Simulation summary

DFT (r2SCAN) predicts that Si3CGe2 [P3m1, #156] has a density of states within about 0.4 eV of the Fermi level of 0.113 states/eV per atom. DFT (PBE) predicts that the neutral Si_Ni defect in PdNiSi2 [Pmn21, #31] (32-atom cell) has a density of states within about 0.4 eV of the Fermi level of 0.347 states/eV per atom. r2SCAN+rVV10 predicts that the neutral H_i defect in FeNbS4 [P-6m2, #187] (24-atom cell) has a density of states within about 0.4 eV of the Fermi level of 0.442 states/eV per atom, a spin polarisation near the Fermi level of -15.23 %, a net spin moment of the cell of 11.29 μB and a largest spin moment on one atom of 2.973 μB. AM05 predicts that Ge substituting for Be in Be4NiSi [F-43m] (1 in 16) has a density of states within about 0.4 eV of the Fermi level of 0.267 states/eV per atom. PW91 gives Mg3ZnSe3S [P4/mmm, #123] (remark: doubtful) a density of states within about 0.4 eV of the Fermi level of 0.050 states/eV per atom. rSCAN gives ZrTiNO [R3m, #160] a density of states within about 0.4 eV of the Fermi level of 0.403 states/eV per atom. DFT (PBEsol) gives the neutral Va_W defect in TaW2N3 [P-6m2, #187] (24-atom cell) a density of states within about 0.4 eV of the Fermi level of 0.247 states/eV per atom. WC predicts that Ag4PdCuSn2 [Pm] has a density of states within about 0.4 eV of the Fermi level of 0.304 states/eV per atom. DFT (r2SCAN) predicts that TaSiC2 [R3m, #160] has a density of states within about 0.4 eV of the Fermi level of 0.317 states/eV per atom. DFT (LDA) predicts that the In_Si defect (next to 4 C) in Si4C3Ge [Amm2, #38] (1 in 16) has a density of states within about 0.4 eV of the Fermi level of 0.078 states/eV per atom. DFT (PBEsol) predicts that a sheet of SnSTe has a density of states within about 0.4 eV of the Fermi level of 0.249 states/eV per atom. DFT (PBE) gives Ge2Si3C3Sn2 [R3m] a density of states within about 0.4 eV of the Fermi level of 0.070 states/eV per atom. DFT (PBE) predicts that a neutral vanadium-on-Ta antisite in TaNbVN3 [P3m1, #156] (24-atom cell) has a density of states within about 0.4 eV of the Fermi level of 0.153 states/eV per atom. DFT (PBE) gives the neutral Va_Mo defect in ordered W0.5Mo0.5Si2 [Pmmn, #59] (24-atom cell) (remark: doubtful: the average over energy may be far from the value at the Fermi level itself, and can even change the other way) a density of states within about 0.4 eV of the Fermi level of 0.163 states/eV per atom. DFT (PBE) predicts that the Cu_Ni defect (site 6 of 6) in Ti2TaNi6Pt3 [Pmm2, #25] (16.7% Cu) has a density of states within about 0.4 eV of the Fermi level of 0.786 states/eV per atom. DFT (PBEsol) gives Se substituting for P in Li2GaPTe [P4/mmm] (1 in 5) a density of states within about 0.4 eV of the Fermi level of 0.227 states/eV per atom. DFT (LDA) predicts that the Co_Si defect (next to 1 Si and 3 Sn) in Si3CSn2 [P3m1, #156] (1 in 12) has a density of states within about 0.4 eV of the Fermi level of 0.289 states/eV per atom. DFT (PBE) predicts that the Sb_W defect (site 1 of 2) in TaW2MoS8 [Pmm2, #25] (1 in 4) has a density of states within about 0.4 eV of the Fermi level of 0.182 states/eV per atom. DFT (PBE) predicts that ZrPtGe2 [Pmma, #51] has a density of states within about 0.4 eV of the Fermi level of 0.496 states/eV per atom. DFT (r2SCAN) gives Li5Al4 [C2/m, #12] a density of states within about 0.4 eV of the Fermi level of 0.145 states/eV per atom. DFT (PBE) gives the neutral Ru_Ta defect in ScTaRu2Si2 [Pmn21, #31] (24-atom cell) a density of states within about 0.4 eV of the Fermi level of 0.566 states/eV per atom. PBE+D3(BJ) gives the As_Te defect in PtSTe [P3m1, #156] (1 in 9) a density of states within about 0.4 eV of the Fermi level of 0.241 states/eV per atom. DFT (r2SCAN) predicts that NaCuAs [P63/mmc] has a density of states within about 0.4 eV of the Fermi level of 0.549 states/eV per atom. r2SCAN+SOC gives a neutral In-on-Sb antisite (next to 4 In) in In2GaSb3 [P3m1] (24-atom cell) a density of states within about 0.4 eV of the Fermi level of 0.187 states/eV per atom. DFT (PBE) gives Si2GeC [P-4m2] a density of states within about 0.4 eV of the Fermi level of 0.184 states/eV per atom. TPSS gives Hg2PI [R3m, #160] a density of states within about 0.4 eV of the Fermi level of 0.066 states/eV per atom. DFT (r2SCAN) gives TaSi4C5 [P3m1, #156] a density of states within about 0.4 eV of the Fermi level of 0.190 states/eV per atom. LAK predicts that Ti6AlTlN2 [Fm-3m, #225] (remark: doubtful) has a density of states within about 0.4 eV of the Fermi level of 1.014 states/eV per atom. DFT (PBE) predicts that a neutral La-on-Al antisite in La2Al2I [P63/mmc] (30-atom cell) has a density of states within about 0.4 eV of the Fermi level of 0.482 states/eV per atom. DFT (r2SCAN) predicts that the neutral Va_C defect (site 1 of 2) in TaC [P63mc, #186] (32-atom cell) has a density of states within about 0.4 eV of the Fermi level of 0.383 states/eV per atom. DFT (PBEsol) predicts that the neutral Va_Pt defect in Ir2PtPdSi4 [Pm, #6] (32-atom cell) has a density of states within about 0.4 eV of the Fermi level of 0.176 states/eV per atom. DFT (PBE) gives the Sn_Al defect in PtCuAl4 [I422, #97] (1 in 16) a density of states within about 0.4 eV of the Fermi level of 0.365 states/eV per atom.